Calculated properties

| crystal | space group | case | measured | method | result |
|---|---|---|---|---|---|
| diamond cubic Sn | - | - | bulk modulus 42.5 GPa (semiconducting form) | MS2 | bulk modulus K 42 GPa |
| rhombohedral Ba2Zr7O16 | #148 | H in an interstitial position, in the growth that favours it most | - | r2SCAN with HSE06 band edges | ΔHf (EF = E_VBM + Eg/2) 0.58 eV |